Computed values

| Crystal | Space group | Case | Method | Formation energy [eV] |
|---|---|---|---|---|
| cubic Ce4Rh12Si | #229 | neutral Rh-site vacancy (9-fold site), 34-site supercell, all Δμ = 0 relative to the elemental phases | DFT-r2SCAN | 0.84 |